{"formula": "hexagonal Ca6PdSi2", "sg": "P-62m", "xc": "r2SCAN+rVV10", "plasma frequency along a [eV]": 1.18, "plasma frequency along b [eV]": 1.18, "plasma frequency along c [eV]": 2.03, "highest plasma frequency of any direction [eV]": 2.03}
{"formula": "hexagonal Ba3N", "sg": "P6_3/mcm", "xc": "r2SCAN+rVV10", "plasma frequency along a [eV]": 2.84, "plasma frequency along b [eV]": 2.84, "plasma frequency along c [eV]": 1.98, "highest plasma frequency of any direction [eV]": 2.84}